First-principles data

clean anatase-TiO2(101) slab, C atom (in C4F6; bonded to F and 2 C; one of 2 alike) of reacted hexafluorobutadiene (rearranged), adsorbed at a surface density of 0.86 × 10¹⁴ per cm² | r2SCAN ΔSCF on r2SCAN+rVV10 geometries (remark: not checked against measurements; other products may be lower) | C 1s ΔBE relative to C bonded to 2 C and F in the isolated gas-phase C4F6 molecule: -0.01 eV | initial-state part of the C 1s shift (relative to C bonded to 2 C and F in gaseous C4F6): 1.21 eV | final-state (screening) part of the C 1s shift (relative to C bonded to 2 C and F in gaseous C4F6): -1.22 eV
the reaction N2H4* → 2 NH2* on Ru(10-15) precovered with 8.9 NH per nm², 1.35 nm² cell | rev-vdW-DF2 (remark: this method missed its lab check on clean surfaces' barriers; the layer rearranges into a higher form than its reference, and a lower one may exist) | activation energy from the adsorbed reactant: 0.60 eV | reverse barrier height, E_b,rev, from products at infinite separation on the surface: 2.82 eV | transition-state destabilization relative to the clean surface, both energies referenced to the gas (positive = less stable): 1.27 eV
lone Cl ad-atom on Au(111) | RPBE (remark: the same calculation in r2SCAN+rVV10 missed its lab check on barriers) | activation energy for adatom hopping along the easiest direction: 0.041 eV
otherwise clean InN(11-20), reaction NH3(g) + H* → NH2* + H2(g) (exchange with a surface group; the molecule's H atom bonds to the surface group's H atom, and the rest of the molecule stays on the surface) at a surface In atom, 1.40 nm² cell | ωB97M-V//r2SCAN+rVV10 (remark: not checked against measurements; a higher saddle may lie on the way; a lower path may exist; the barrier may be largely the molecule's release from another site; the saddle covers only a later part of the step) | transition-state energy relative to the adsorbed state: 1.82 eV | transition-state energy relative to the separated reactants: 0.13 eV | overall activation energy, largest rise from any state to a later one, with desorption included: 1.88 eV
Si2N2O in the amorphous state, reaction Si-N + CH3OH → Si-OCH3 + H-N of one molecule with one Si-N bond, at one Si–N bond (1.73 Å) chosen for its low-lying transition state, where the attacked Si has 1 O and 3 N neighbors and the leaving N has 3 Si, at 93° and 156° to the bond | r2SCAN+rVV10 (remark: this method missed its lab check on reaction energies; a learned potential made the glass; the attacked bond doesn't fully break) | Gibbs free energy of reaction at 25 °C with each gas at 1 bar: 0.69 eV | Gibbs free energy of reaction at 400 °C with each gas at 1 bar: 1.45 eV | Gibbs free energy of reaction at 900 °C with each gas at 1 bar: 2.43 eV
t-ZrO2:Sr (P42/nmc) with 6.25% Sr on the cation sublattice and 3.12% charge-compensating V_O on the O sublattice, film constrained in plane to the (111) net of the polar phase, biaxially strained by -2%, own lowest-energy orientation, alloy modeled by one Zr30Sr2O62 SQS | HSE06 on r2SCAN+rVV10 geometries (remark: not checked against measurements) | top of the occupied states relative to that of the polar orthorhombic Pca2_1 film, anion-aligned: -0.05 eV | conduction band minimum relative to that of the polar Pca21 film (aligned at the anions): 0.33 eV
amorphous In-Ga oxide (In:Ga = 1:2), Ga atom (bonded to 4 O; 3.93 Å from the defect) at interstitial H (charge -1; as H on metal; nearest metals Ga at 1.8 Å, In at 2.0 Å, In at 2.1 Å, Ga at 3.0 Å and Ga at 3.6 Å) | r²SCAN (remark: not checked against measurements; a learned potential made the glass; usually not the lowest form at this charge; without the cell's charged background, about 0.2 eV higher per unit of positive charge; with the core hole its sign may differ) | initial-state Ga 1s binding energy relative to the average for gallium in the defect-free film: 0.19 eV | Ga 1s binding energy shift in the initial-state approximation, relative to the same atom without the defect: -0.01 eV
N out-diffusion at the Co/Si-terminated CoSi(100) surface, 1.3 at./nm² of N, subsurface-to-surface migration between the most stable sites, starting depth up to 2.15 Å | rev-vdW-DF2 + harmonic transition-state theory (remark: not checked against measurements) | decimal logarithm of the rate constant k in reciprocal seconds at 200 °C: 6.4 | decimal logarithm of the rate constant k in reciprocal seconds at 300 °C: 7.6 | decimal logarithm of the rate constant k in reciprocal seconds at 400 °C: 8.4
gas-phase ion-pair formation e⁻ + NbF4(NHtBu) → NbF4⁻ + NHtBu⁺ (rearranged) + e⁻ | PBE0-D3(BJ)//ωB97X-D3(BJ) (remark: not checked against measurements) | thermochemical threshold at 0 K: 6.81 eV
gas-phase protolysis WH2Cp2 + CH3C(O)OH → WH(CH3C(O)O)Cp2 + H2 | r2SCAN-D4//ωB97X-D3(BJ) (remark: the same calculation in ωB97M-V missed its lab check on activation energies) | activation enthalpy ΔH‡ at 298 K for the singlet pathway from isolated reactants: 146.3 kJ mol⁻¹
monoclinic zirconium oxide (P21/c), substitutional Ti impurity at the Zr site, total spin moment of 1 μB in the +1 charge state and 0 μB in the 0 charge state | HISS (remark: the same atoms are lower as another defect; from an extrapolated curve; such values missed their lab check) | relaxation energy in charge state +1, from the equilibrium geometry of charge state 0: 1.46 eV | Huang–Rhys factor S for relaxation in charge state +1 from the geometry of charge state 0: 35
substitutional Ag on the Ti site 1.3 Å below the Si-terminated C49-TiSi2(021) surface, a < c < b, Ag relaxes away from the substitutional site | r2SCAN+rVV10 on rescaled rev-vdW-DF2 geometries (remark: the same calculation in rev-vdW-DF2 missed its lab check on pure metals; the real surface would probably be partly covered by its own adatoms) | substitution energy of Ag for Ti relative to bulk Ag and bulk Ti: 2.79 eV | segregation energy E_seg with respect to the same type of site at a depth of 4.5 Å (negative if this site is favoured): -1.69 eV
amorphous InGaZnO_x (In/Ga/Zn molar ratio 1/3/6), Ga atom (bonded to 4 O; 2.93 Å from the defect) at an O vacancy holding one H (charge +1; as H on metal; the missing O was bonded to 1 Ga and 3 Zn; nearest metals Zn at 1.8 Å, Zn at 1.8 Å, Zn at 2.7 Å, Zn at 2.9 Å and Ga at 2.9 Å) | LAK on r2SCAN geometries (remark: such values missed their lab check; a learned potential made the glass; includes a lasting rearrangement of the glass) | nuclear quadrupole coupling constant C_Q of ⁷¹Ga: -16.0 MHz
Ir(111) surface with a 1/4 ML (2×2) oxygen overlayer in fcc hollow sites, C atom (in C4CrO4; bonded to O and Cr, and to 2 Ir of the surface) of reacted Cr(CO)6 (split into C4CrO4 (on Ir), CO2 (with O from the slab, with no bond to the surface) and CO (on Ir)), adsorbed at a surface density of 0.98 × 10¹⁴ per cm² | RPBE ΔSCF on r2SCAN+rVV10 geometries (remark: its lab check passed, but had no case like this; other products may be lower) | C 1s BE (vs. E_F, one-point calibration to experiment): 285.59 eV
amorphous Ga-Zn oxide (Ga:Zn = 1:1), O atom (bonded to 2 Ga and 1 Zn; 3.17 Å from the defect) (the higher in shift of 2 such) at an O vacancy (charge +2; the missing O was bonded to 2 Ga and 1 Zn; nearest metals Ga at 1.9 Å, Zn at 2.0 Å, Ga at 2.7 Å, Ga at 3.3 Å and Zn at 3.4 Å) | r²SCAN (remark: not checked against measurements; a learned potential made the glass; without the cell's charged background, about 0.2 eV higher per unit of positive charge; with the core hole its sign may differ) | initial-state O 1s binding energy relative to the average for oxygen in the defect-free film: 0.30 eV | O 1s binding energy shift in the initial-state approximation, relative to the same atom without the defect: 0.44 eV
hexagonal ZnO (P63mc) with V substituting for 6.25% of the Zn atoms (2.6×10²¹ cm⁻³), regularly spaced neutral dopants, constrained to the pristine r2SCAN cell, no SO coupling | LAK on r2SCAN geometries (remark: not checked against measurements) | root-mean-square matrix element for electron scattering by dopants, multiplied by the cell volume, at wavevector transfer 0.60 Å⁻¹ and 1.05 eV from the band edge: 21 eV Å³
(Pb, H) co-doped anatase TiO2 (1 Pb_Ti + 2 H_i in 16 f.u.), lowest-energy configuration found, zero stress, space group C2 | r2SCAN+rVV10 (remark: not checked against measurements) | mean distance between titanium and its coordinating neighbours: 1.940 Å | shortest Ti bond length: 1.797 Å | ECN of Ti: 5.7 | maximum titanium offset with respect to its site in the ideal structure: 0.23 Å | mean distance between lead and its coordinating neighbours: 2.417 Å | shortest Pb bond length: 2.399 Å
hafnium mononitride (HfN) (Fm-3m), substitutional Os impurity at the Hf site, chemical-potential range limited by precipitation of the pure elements or by vacancies forming spontaneously, without other compounds as competing phases | RPBE on r2SCAN geometries (remark: not checked against measurements) | Os impurity formation energy in the Hf-rich limit, referenced to bulk Os: 4.78 eV | Os impurity formation energy in the N-rich limit, referenced to bulk Os: 4.02 eV
aqueous cleavage of the Si-Ge bond of SiH-Ge at a corner of a ten-atom cage cut from silicon and capped with H, as on a (111) face, with Si elsewhere (a cluster model of SiGe) by HF2⁻, associative pathway, 3 additional explicit waters, etchant concentration 1 mol/L | PBE0-D3(BJ)/SMD//B3LYP-D4 (remark: this method missed its lab check; no saddle was found, so a constrained structure stands in for it) | ΔG of TS2 vs. separated reactants (Si–Ge cleavage, 25 °C): 100.2 kJ mol⁻¹
gaseous α-terpinene, name: 1-isopropyl-4-methyl-1,3-cyclohexadiene | binary-encounter-Bethe (BEB) theory on G0W0 levels//ωB97X-D3(BJ) (remark: not checked against measurements) | total cross section for ionization by electron impact at 8 eV: 0.0441 Å² | total cross section for ionization by electron impact at 10 eV: 0.523 Å² | total cross section for ionization by electron impact at 12 eV: 1.31 Å² | total cross section for ionization by electron impact at 15 eV: 4.02 Å² | total cross section for ionization by electron impact at 20 eV: 10.1 Å² | total cross section for ionization by electron impact at 30 eV: 19.0 Å²
otherwise H-covered Ge(001)-2×1, reaction GeH3SiH3(g) → GeH3* + SiH3* (dissociative adsorption) at the two atoms of one dimer (bare Ge and bare Ge), 2.56 nm² cell | HSE06-D3(BJ)//r2SCAN+rVV10 (remark: r2SCAN+rVV10 missed its lab check on barriers) | transition-state energy relative to the adsorbed state: 0.47 eV | transition-state energy relative to the separated reactants: -0.26 eV | activation energy of the reverse reaction: 2.07 eV | effective energy barrier (largest climb from any state to any later state on the path): 0.47 eV
Al(CH3CH(CH2)CH3)3 adsorbed on Al/Sc-terminated Al3Sc(111) precovered with 6.9 Cl per nm², 2.03 nm² surface supercell | RPBE//rev-vdW-DF2 (remark: the same calculation in rev-vdW-DF2 missed its lab check on clean surfaces; it binds differently on the clean surface) | weakening of adsorption relative to the clean surface (positive if weaker): 0.49 eV
the gas-phase ligand exchange Mo(CH3)3F3 + Al(CH3)3 → Mo(CH3)4F2 + Al(CH3)2F | transition-state theory with Eckart tunneling on ωB97M-V//ωB97X-D3(BJ) (remark: not checked against measurements; in ωB97M-V at 300 °C it's limited by collisions, so only an upper bound; overstated, as the saddle lies below the reactants) | base-10 logarithm of the high-pressure-limit probability of reaction per collision at 100 °C: 0.0 | base-10 logarithm of the high-pressure-limit probability of reaction per collision at 200 °C: 0.0 | base-10 logarithm of the high-pressure-limit probability of reaction per collision at 300 °C: -0.1 | base-10 logarithm of the high-pressure-limit probability of reaction per collision at 400 °C: -0.4
surface reaction N2O* → NO* + N* over Mo(110) in the presence of 2.3 adsorbed acac groups per nm², 1.75 nm² cell, acac: acetylacetonate | r2SCAN+rVV10//rev-vdW-DF2 (remark: the same calculation in rev-vdW-DF2 missed its lab check on clean surfaces' barriers; the layer has a lower arrangement that the search missed; the barrier may be too high, as the path starts above the reactants' lowest state; the layer rearranges into a higher form than its reference, and a lower one may exist; the clean surface's cell may differ in width; the clean surface's value is doubtful) | transition-state destabilization relative to the clean surface, both energies referenced to the gas (positive = less stable): 0.36 eV